Simulation summary

Crystal, System, Method, Remark, Peak total electron-impact ionization cross section [Å²], Electron energy at the peak of the ionization cross section [eV]
gaseous ZnMe(dmae), name: (2-dimethylaminoethoxo)(methyl)zinc, binary-encounter-Bethe (BEB) theory on Hartree-Fock orbitals with an ωB97M-V threshold, not checked against measurements, 19.2, 83
gaseous Ir(SiH3), name: (silyl)iridium, binary-encounter-Bethe (BEB) theory on Hartree-Fock orbitals with an ωB97M-V threshold, not checked against measurements; Hartree-Fock's electronic state may differ from DFT's, 11.4, 62
gaseous Ta(NEtMe)3, name: tris(ethylmethylamido)tantalum, binary-encounter-Bethe (BEB) theory on Hartree-Fock orbitals with an ωB97M-V threshold, not checked against measurements; Hartree-Fock's electronic state may differ from DFT's, 37.4, 72
gaseous V(OMe)4, name: tetramethoxovanadium, binary-encounter-Bethe (BEB) theory on Hartree-Fock orbitals with an ωB97M-V threshold, not checked against measurements; Hartree-Fock's electronic state may differ from DFT's, 20.2, 88
gaseous GeMe3(NMe2), name: (dimethylamino)trimethylgermane, binary-encounter-Bethe (BEB) theory on Hartree-Fock orbitals with an ωB97M-V threshold, not checked against measurements, 20.0, 72
gaseous TiCpH, name: (cyclopentadienyl)hydridotitanium, binary-encounter-Bethe (BEB) theory on Hartree-Fock orbitals with an ωB97M-V threshold, not checked against measurements; Hartree-Fock's electronic state may differ from DFT's, 14.9, 72
gaseous AlMe2(AsH3), name: (arsine)dimethylaluminium, binary-encounter-Bethe (BEB) theory on Hartree-Fock orbitals with an ωB97M-V threshold, not checked against measurements, 15.2, 60
gaseous InF(NH2), name: amidofluoroindium, binary-encounter-Bethe (BEB) theory on Hartree-Fock orbitals with an ωB97M-V threshold, not checked against measurements, 7.27, 92
gaseous YF3, name: yttrium trifluoride, binary-encounter-Bethe (BEB) theory on Hartree-Fock orbitals with an ωB97M-V threshold, not checked against measurements; Hartree-Fock's electronic state may differ from DFT's, 6.59, 114
gaseous MoF5(SMe), name: pentafluoro(methanethiolato)molybdenum, binary-encounter-Bethe (BEB) theory on Hartree-Fock orbitals with an ωB97M-V threshold, not checked against measurements; Hartree-Fock's electronic state may differ from DFT's, 13.2, 104
gaseous CoCl(CO)2, name: dicarbonylchlorocobalt, binary-encounter-Bethe (BEB) theory on Hartree-Fock orbitals with an ωB97M-V threshold, not checked against measurements; Hartree-Fock's electronic state may differ from DFT's, 10.6, 92
gaseous In(OMe)3, name: trimethoxoindium, binary-encounter-Bethe (BEB) theory on Hartree-Fock orbitals with an ωB97M-V threshold, not checked against measurements, 17.4, 86
gaseous Nb(NtBu)H2, name: (tert-butylimido)dihydridoniobium, binary-encounter-Bethe (BEB) theory on Hartree-Fock orbitals with an ωB97M-V threshold, not checked against measurements; Hartree-Fock's electronic state may differ from DFT's, 18.6, 72
gaseous Mo(CO)(NO), name: carbonyl(nitrosyl)molybdenum, binary-encounter-Bethe (BEB) theory on Hartree-Fock orbitals with an ωB97M-V threshold, not checked against measurements; its ionization threshold is unsure; Hartree-Fock's electronic state may differ from DFT's; a ground state's spin is unsure, 10.8, 84
gaseous InH3(NHMe2), name: (dimethylamine)trihydridoindium, binary-encounter-Bethe (BEB) theory on Hartree-Fock orbitals with an ωB97M-V threshold, not checked against measurements, 13.2, 74
gaseous Bi(OH), name: hydroxobismuth, binary-encounter-Bethe (BEB) theory on Hartree-Fock orbitals with an ωB97M-V threshold, not checked against measurements, 6.61, 61
gaseous OsO, name: osmium monoxide, binary-encounter-Bethe (BEB) theory on Hartree-Fock orbitals with an ωB97M-V threshold, not checked against measurements; its ionization threshold is unsure; Hartree-Fock's electronic state may differ from DFT's; a ground state's spin is unsure; spin-contaminated; lacks the spin-orbit correction, 6.91, 76
gaseous SnMe3(NMe2), name: (dimethylamido)trimethyltin, binary-encounter-Bethe (BEB) theory on Hartree-Fock orbitals with an ωB97M-V threshold, not checked against measurements, 20.8, 71
gaseous InFBr, name: bromofluoroindium, binary-encounter-Bethe (BEB) theory on Hartree-Fock orbitals with an ωB97M-V threshold, not checked against measurements, 8.43, 78
gaseous AlMe(OMe), name: methoxo(methyl)aluminium, binary-encounter-Bethe (BEB) theory on Hartree-Fock orbitals with an ωB97M-V threshold, not checked against measurements, 10.5, 71
gaseous BCl(PH3), name: chloro(phosphine)boron, binary-encounter-Bethe (BEB) theory on Hartree-Fock orbitals with an ωB97M-V threshold, not checked against measurements; a ground state's spin is unsure, 10.1, 63
gaseous GaMe2(NCO), name: (isocyanato)dimethylgallium, binary-encounter-Bethe (BEB) theory on Hartree-Fock orbitals with an ωB97M-V threshold, not checked against measurements, 12.5, 83
gaseous BMe3(NH3), name: amminetrimethylboron, binary-encounter-Bethe (BEB) theory on Hartree-Fock orbitals with an ωB97M-V threshold, not checked against measurements, 14.8, 72
gaseous Se(SiH3)2, name: bis(silyl)selenium, binary-encounter-Bethe (BEB) theory on Hartree-Fock orbitals with an ωB97M-V threshold, not checked against measurements, 12.8, 59